Computed values

When CH3CH(OH)CH2NCH2 adsorbate on Ni-terminated δ-Ni2Si(100) (lattice axes b < a < c) is calculated with rev-vdW-DF2 (remark: this method missed its lab check), the adsorbate binding energy (negative = attractive) is -1.89 eV and the formation energy referenced to gas-phase CH4, NH3, H2O and H2 is 3.11 eV.

When Cl/α-MoO3(010) (bare surface) (coverage of 0.77 nm⁻²) is calculated with ωB97M-V//r2SCAN+rVV10 (remark: not checked against measurements), the electronic adsorption energy ΔE_ads, exothermic negative is -0.08 eV and the ΔE_ads relative to ½ Cl2(g) is 1.17 eV.

When adsorption system of HfCl4 on hydroxylated HfO2(-111) (monoclinic phase), 2.3 terminal and 2.3 bridging OH nm^-2 (intact molecule, surface coverage 0.76 nm^-2) is calculated with rev-vdW-DF2//r2SCAN+rVV10 (remark: not checked against measurements; partly dissociated, with a bond stretched by over 18%; at best metastable, as a reacted form is lower in r2SCAN+rVV10; a bond of the surface opens), the electronic adsorption energy ΔE_ads, exothermic negative is -2.65 eV.

We ran RPBE//rev-vdW-DF2 on Ni(EtCp)2 adsorbed on Si-terminated NiSi2(111) (remark: the same calculation in rev-vdW-DF2 missed its lab check) and found that its adsorbate binding energy (negative = attractive) is -0.11 eV and its formation energy relative to Ni(s), CH4(g) and H2(g) is 16.89 eV.

We ran RPBE//rev-vdW-DF2 on Hacac adsorbed on Al/Ir-terminated IrAl(110) (Hacac: acetylacetone (enol)) (remark: the same calculation in rev-vdW-DF2 missed its lab check) and found that its adsorbate binding energy (negative = attractive) is 0.11 eV and its formation energy relative to CH4(g), H2O(g) and H2(g) is 6.23 eV.

We ran RPBE-D3//r2SCAN+rVV10 on HCl adsorbed on Si0.5Ge0.5(100), with OH on each dimer's Si and H on its Ge, on alternate sides of the row (coverage 0.82 per nm², intact) (remark: not checked against measurements; one random arrangement of the alloy) and found that its electronic adsorption energy ΔE_ads, exothermic negative is -0.43 eV.

We ran RPA+rSE@PBEsol//r2SCAN+rVV10 on HF on alpha-cristobalite SiO2(101) bearing 4.9 surface NH2 groups per nm² (intact molecule, surface coverage 0.61 nm^-2) (remark: not checked against measurements; the surface is metastable, as it has a lower form) and found that its electronic adsorption energy ΔE_ads, exothermic negative is -0.66 eV.

When CH2F2 adsorbed on Si(100)-(2×1), with one H on each dimer atom (coverage 0.85 per nm², intact) is calculated with r2SCAN+rVV10 (remark: not checked against measurements), the electronic adsorption energy ΔE_ads, exothermic negative is -0.22 eV.

When HCl adsorbed on the fluorinated α-Al2O3(0001) surface with a bridging F density of 15.3 nm⁻² (intact molecule, surface coverage 0.73 nm^-2) is calculated with RPA+rSE@PBEsol//r2SCAN+rVV10 (remark: not checked against measurements), the electronic adsorption energy ΔE_ads, exothermic negative is -0.13 eV.

We ran rev-vdW-DF2//r2SCAN+rVV10 on TMA on Ge(111) terminated by one Cl per top-layer Ge atom (intact molecule, surface coverage 0.80 nm^-2) (remark: not checked against measurements; counts from the monomer, though the vapour can be largely dimers) and found that its electronic adsorption energy ΔE_ads, exothermic negative is -0.33 eV.

When HfI4 on O-precovered Mo(110) (half monolayer, threefold hollows, 2×1 periodicity) (intact molecule, surface coverage 0.89 nm^-2) is calculated with r2SCAN+rVV10 (remark: not checked against measurements), the electronic adsorption energy ΔE_ads, exothermic negative is -3.89 eV.

When hexamethyldisiloxane adsorbed on bare Cu(111) (coverage 0.67 per nm², intact) is calculated with r2SCAN+rVV10 (remark: this method missed its lab check), the electronic adsorption energy ΔE_ads, exothermic negative is -0.75 eV.

When AlMe3 adsorbed on chlorinated rutile TiO2(110), with 2.6 terminal Cl and 2.6 bridging Cl per nm² (coverage 0.87 per nm², intact) is calculated with RPA+rSE@PBEsol//r2SCAN+rVV10 (remark: not checked against measurements; depends on the slab's thickness; counts from the monomer, though the vapour can be largely dimers; at best metastable, as a reacted form is lower in r2SCAN+rVV10), the electronic adsorption energy ΔE_ads, exothermic negative is -1.05 eV.

We ran ωB97M-V//r2SCAN+rVV10 on ZrCl4/hydroxylated bixbyite In2O3(111), bridging OH density 3.4 nm⁻² (intact molecule, surface coverage 0.56 nm^-2) (remark: not checked against measurements; at best metastable, as a reacted form is lower in r2SCAN+rVV10; a bond of the surface opens) and found that its electronic adsorption energy ΔE_ads, exothermic negative is -3.23 eV.

When MeSH adsorbed on bare Co(0001) (intact molecule, surface coverage 1.19 nm^-2) is calculated with r2SCAN+rVV10 (remark: this method missed its lab check; at best metastable, as a reacted form is lower in r2SCAN+rVV10), the electronic adsorption energy ΔE_ads, exothermic negative is -1.32 eV.

When RuCpEt(CO)2 adsorbed on bare Ru(0001) (coverage 0.99 per nm², intact) is calculated with r2SCAN+rVV10 (remark: this method missed its lab check; at best metastable, as a reacted form is lower in r2SCAN+rVV10), the electronic adsorption energy ΔE_ads, exothermic negative is -3.24 eV.

We ran rev-vdW-DF2 on the MoCl5 adsorbate on a tetragonal MoSi2(112) slab with Si termination and a pre-existing H adlayer of 7.3 atoms nm⁻² (in-plane cell area 1.24 nm²) (remark: this method missed its lab check on clean surfaces; the layer rearranges into a higher form than its reference, and a lower one may exist; it may split as it lands) and found that its adsorbate binding energy (negative = attractive) is -2.40 eV.

We ran r2SCAN+rVV10 on CO2 on clean W(110) (intact molecule, surface coverage 0.88 nm^-2) (remark: this method missed its lab check; at best metastable, as a reacted form is lower in r2SCAN+rVV10) and found that its electronic adsorption energy ΔE_ads, exothermic negative is -1.86 eV.

We ran RPBE-D3//r2SCAN+rVV10 on SiMe4 adsorbed on bare Cu2O(111) (intact molecule, surface coverage 0.81 nm^-2) (remark: not checked against measurements) and found that its electronic adsorption energy ΔE_ads, exothermic negative is -0.91 eV.

We ran optB88-vdW//rev-vdW-DF2 on CH3 adsorbed on Al-terminated θ-CuAl2(001) precovered with 15.7 Al per nm² (in-plane cell area 1.46 nm²) (remark: the same calculation in rev-vdW-DF2 missed its lab check on clean surfaces) and found that its adsorbate binding energy (negative = attractive) is -2.38 eV and its ΔE_ads relative to the clean surface (positive = weaker adsorption) is -0.08 eV.

We ran r2SCAN+rVV10 on Ti(NMe2)4 adsorbed on hydroxylated hexagonal La2O3(0001), with 10.0 OH per nm² (coverage 0.83 per nm², intact) (remark: not checked against measurements; one of several forms of this termination; the surface is metastable, as it has a lower form) and found that its electronic adsorption energy ΔE_ads, exothermic negative is -1.26 eV.

We ran vdW-DF2 on (1,5-cyclooctadiene)(ethylcyclopentadienyl)iridium adsorbed on bare Ir(111) (coverage 0.63 per nm², intact) (remark: the same calculation in r2SCAN+rVV10 missed its lab check) and found that its electronic adsorption energy ΔE_ads, exothermic negative is -0.98 eV.

When Mo(CO)6 on AlN(0001), top Al atoms three-quarters NH2-terminated and one-quarter NH3-terminated (intact molecule, surface coverage 1.00 nm^-2) is calculated with HSE06-D3//r2SCAN+rVV10 (remark: not checked against measurements; the slab has an unscreened polarization field), the electronic adsorption energy ΔE_ads, exothermic negative is -0.48 eV.

We ran rev-vdW-DF2 on CO2 adsorbed on Si-terminated CoSi2(111) precovered with 3.6 CO per nm² (1.12 nm² cell) (remark: this method missed its lab check on clean surfaces) and found that its adsorbate binding energy (negative = attractive) is -0.85 eV and its ΔE_ads relative to the clean surface (positive = weaker adsorption) is -0.18 eV.

When RuO4 adsorbed on β-Si3N4(0001) with 6.0 F and 6.0 NH per nm² (coverage 0.67 per nm², intact) is calculated with HSE06-D3//r2SCAN+rVV10 (remark: not checked against measurements; the gap nearly closes, so it's sensitive to the cell and method), the electronic adsorption energy ΔE_ads, exothermic negative is -0.47 eV.

When CO* on Si-terminated t-WSi2(112) is calculated with RPBE//rev-vdW-DF2 (remark: the same calculation in rev-vdW-DF2 missed its lab check), the adsorbate binding energy (negative = attractive) is -0.40 eV and the formation energy relative to CH4(g), H2O(g) and H2(g) is 2.32 eV.

We ran HSE06-D3//r2SCAN+rVV10 on CoCp(CO)2 adsorbed on hydroxylated bixbyite Y2O3(111), with 3.1 bridging OH per nm² (intact molecule, surface coverage 0.52 nm^-2) (remark: not checked against measurements; a bond of the surface opens) and found that its electronic adsorption energy ΔE_ads, exothermic negative is -1.88 eV.

When an O2 surface species on NiSi(010) with Ni and Si in the outermost layer (axis lengths b < a < c) is calculated with optB88-vdW//rev-vdW-DF2 (remark: the same calculation in rev-vdW-DF2 missed its lab check; some starts fell apart, so it may be short-lived), the adsorbate binding energy (negative = attractive) is -3.37 eV and the formation energy ΔEf with respect to gaseous H2O and H2 is 1.40 eV.

We ran r2SCAN+rVV10//rev-vdW-DF2 on C2H2 adsorbate on NbSi2(10-12), Si-terminated (remark: the same calculation in rev-vdW-DF2 missed its lab check) and found that its adsorbate binding energy (negative = attractive) is -2.96 eV and its formation energy ΔEf with respect to gaseous CH4 and H2 is 1.95 eV.

When HF(ads) on Rh(211) is calculated with rev-vdW-DF2 (remark: this method missed its lab check), the adsorbate binding energy (negative = attractive) is -0.34 eV.